La1 Mg2 Ni9 in R-3m was studied in r2SCAN, with faces that a learned potential relaxed and DFT didn't, where its formation energy of a 5 nm particle, from slabs that a learned potential relaxed and DFT didn't equals 0.006 eV per atom.

Within r2SCAN+rVV10, with faces that a learned potential relaxed and DFT didn't, Y4Al2O9 in P21/c is found to have a formation energy of a 5 nm particle, from slabs that a learned potential relaxed and DFT didn't of -3.588 eV per atom.

N11 Si6 Y3 in P4bm was studied in r2SCAN, with faces that a learned potential relaxed and DFT didn't, where its formation energy of a 5 nm particle, from slabs that a learned potential relaxed and DFT didn't equals -1.312 eV per atom.

Within r2SCAN+rVV10, with faces that a learned potential relaxed and DFT didn't, Ge6 Hf5 Sc5 in Amm2 is found to have a formation energy of a 5 nm particle, from slabs that a learned potential relaxed and DFT didn't of -0.538 eV per atom.

Within r2SCAN, with faces that a learned potential relaxed and DFT didn't, perovskite GdScO3 (face: (1 0 1)) is found to have a formation energy of a 5 nm particle, from slabs that a learned potential relaxed and DFT didn't of -3.642 eV per atom.

InNbO4 in P2/c was studied in r2SCAN, with faces that a learned potential relaxed and DFT didn't, where its formation energy of a 5 nm particle, from slabs that a learned potential relaxed and DFT didn't equals -2.387 eV per atom.

Within r2SCAN, with faces that a learned potential relaxed and DFT didn't, Ba3MoN4 in Pbca (face: (1 0 2)) is found to have a formation energy of a 5 nm particle, from slabs that a learned potential relaxed and DFT didn't of -0.942 eV per atom.

Mn1 O4 Tl3 in P63 was studied in r2SCAN+U, with faces that a learned potential relaxed and DFT didn't, where its formation energy of a 5 nm particle, from slabs that a learned potential relaxed and DFT didn't equals -1.092 eV per atom.

Within r2SCAN, with faces that a learned potential relaxed and DFT didn't, Ca2 O8 V3 in C2/m is found to have a formation energy of a 5 nm particle, from slabs that a learned potential relaxed and DFT didn't of -2.839 eV per atom.

Within r2SCAN+rVV10, with faces that a learned potential relaxed and DFT didn't, Ho2 In1 Ni2 in Cmmm is found to have a formation energy of a 5 nm particle, from slabs that a learned potential relaxed and DFT didn't of -0.360 eV per atom.

Ba3GeO5 in I4/mcm was studied in r2SCAN+rVV10, with faces that a learned potential relaxed and DFT didn't, where its formation energy of a 5 nm particle, from slabs that a learned potential relaxed and DFT didn't equals -2.686 eV per atom.

Within r2SCAN, with faces that a learned potential relaxed and DFT didn't, La3Nb8O24 in C2/m is found to have a formation energy of a 5 nm particle, from slabs that a learned potential relaxed and DFT didn't of -3.014 eV per atom.

Bi1 O6 Ru2 in P-31m was studied in r2SCAN, with faces that a learned potential relaxed and DFT didn't, where its formation energy of a 5 nm particle, from slabs that a learned potential relaxed and DFT didn't equals -1.073 eV per atom.

Ca4 Co1 O6 in R-3c was studied in r2SCAN, with faces that a learned potential relaxed and DFT didn't, where its formation energy of a 5 nm particle, from slabs that a learned potential relaxed and DFT didn't equals -2.551 eV per atom.

Ge1 Nb1 Ni1 in Pnma was studied in r2SCAN, with faces that a learned potential relaxed and DFT didn't, where its formation energy of a 5 nm particle, from slabs that a learned potential relaxed and DFT didn't equals -0.259 eV per atom.

Within r2SCAN+rVV10, with faces that a learned potential relaxed and DFT didn't, ordered CuGa0.5Al0.5Te2 in I-4 is found to have a formation energy of a 5 nm particle, from slabs that a learned potential relaxed and DFT didn't of -0.242 eV per atom.

TiNiSi-type MnCoSi was studied in r2SCAN, with faces that a learned potential relaxed and DFT didn't, where its formation energy of a 5 nm particle, from slabs that a learned potential relaxed and DFT didn't equals -0.245 eV per atom.

Bi1 Cu1 Se1 in Pnma was studied in r2SCAN+rVV10, with faces that a learned potential relaxed and DFT didn't, where its formation energy of a 5 nm particle, from slabs that a learned potential relaxed and DFT didn't equals -0.015 eV per atom.

Ba2SnS4 in P21/c was studied in r2SCAN+rVV10, with faces that a learned potential relaxed and DFT didn't, where its formation energy of a 5 nm particle, from slabs that a learned potential relaxed and DFT didn't equals -1.596 eV per atom.

Bi1 In1 Si2 in I-42d was studied in r2SCAN+rVV10, with faces that a learned potential relaxed and DFT didn't, where its formation energy of a 5 nm particle, from slabs that a learned potential relaxed and DFT didn't equals 0.473 eV per atom.

C2 Lu2 Re1 in Pnma was studied in r2SCAN, with faces that a learned potential relaxed and DFT didn't, where its formation energy of a 5 nm particle, from slabs that a learned potential relaxed and DFT didn't equals -0.321 eV per atom.

Cr4 Mn1 S8 Zn1 in F-43m was studied in r2SCAN, with faces that a learned potential relaxed and DFT didn't, where its formation energy of a 5 nm particle, from slabs that a learned potential relaxed and DFT didn't equals -0.939 eV per atom.

Within r2SCAN+rVV10, with faces that a learned potential relaxed and DFT didn't, Sc9Te2 in Cmc21 is found to have a formation energy of a 5 nm particle, from slabs that a learned potential relaxed and DFT didn't of -0.281 eV per atom.

Cd2 In6 Mg3 in P-1 was studied in r2SCAN+rVV10, with faces that a learned potential relaxed and DFT didn't, where its formation energy of a 5 nm particle, from slabs that a learned potential relaxed and DFT didn't equals 0.067 eV per atom.